{"formula": "monoclinic HgTe2O5", "sg": "P21/c, No. 14", "xc": "r2SCAN+rVV10", "volume [Å³/atom]": 16.2}
{"formula": "hexagonal YbCd2", "sg": "P6/mmm, No. 191", "xc": "r2SCAN", "volume [Å³/atom]": 24.6}
{"formula": "MnP-type VAs", "sg": "Pnma, No. 62", "case": "ISPIN = 1", "xc": "r2SCAN+rVV10", "volume [Å³/atom]": 15.0}
{"formula": "monoclinic TlGeBrF2", "sg": "P21/m, No. 11", "xc": "r2SCAN+rVV10", "volume [Å³/atom]": 23.4}